With r2SCAN+rVV10, we obtain for RbCmTe₄ (P4/nbm) a Rb 4p electron count per atom (filled states) of 6.0, a centroid of the occupied Rb 4p PDOS (E_VBM = 0) of -11.72 eV, an occupation number n_6d per Cm atom of 2.1, an occupation number n_5f per Cm atom of 7.1, a centroid of the occupied Cm 5f PDOS (VBM set to zero) of -3.79 eV and a Te 5s electron count per atom (filled states) of 1.8. Calculations on Rb₂Cu₃NpF₁₂ (C2) with r2SCAN+U+rVV10 yield a Np 5f electron count per atom (filled states) of 3.7, a centroid of the occupied Np 5f PDOS (E_VBM = 0) of -0.87 eV, a F 2p electron count per atom (filled states) of 5.6 and a centroid of the occupied F 2p PDOS (E_VBM = 0) of -4.28 eV. With DFT (r2SCAN), we obtain for BaZnSn (P6₃/mmc) a Sn 5p electron count per atom (filled states) of 4.2 and a band center ε_5p − E_F of occupied Sn states of -1.74 eV. With DFT (r2SCAN), we obtain for Sc₂Ir₅InSi₂ (P4/mbm) an In 5p electron count per atom (filled states) of 2.3, a band center ε_5p − E_F of occupied In states of -3.93 eV, a Si 3p electron count per atom (filled states) of 2.8 and a band center ε_3p − E_F of occupied Si states of -5.35 eV. With r2SCAN+rVV10, we obtain for LiGaSnSe₄ (I4̄) a Se 4p electron count per atom (filled states) of 4.6 and a centroid of the occupied Se 4p PDOS (E_VBM = 0) of -1.81 eV. Calculations on RbB3N2H12 (P21/c) with DFT (r2SCAN) yield a Rb 4p electron count per atom (filled states) of 6.0, a centroid of the occupied Rb 4p PDOS (E_VBM = 0) of -8.40 eV, a B 2p electron count per atom (filled states) of 2.3, a centroid of the occupied B 2p PDOS (E_VBM = 0) of -1.25 eV, a N 2p electron count per atom (filled states) of 4.1 and a centroid of the occupied N 2p PDOS (E_VBM = 0) of -4.91 eV. Calculations on Y8Co (P-62m) with DFT (r2SCAN) yield an Y 4d electron count per atom (filled states) of 2.1, a band center ε_4d − E_F of occupied Y states of -0.96 eV, a Co 3d electron count per atom (filled states) of 7.9 and a band center ε_3d − E_F of occupied Co states of -1.56 eV. Calculations on platinum ditelluride (PtTe₂) (P6₃mc) with r2SCAN+rVV10 yield a Pt 5d electron count per atom (filled states) of 8.7, a band center ε_5d − E_F of occupied Pt states of -4.47 eV, a Te 5s electron count per atom (filled states) of 1.9, a band center ε_5s − E_F of occupied Te states of -12.07 eV, a Te 5p electron count per atom (filled states) of 4.1 and a band center ε_5p − E_F of occupied Te states of -3.82 eV.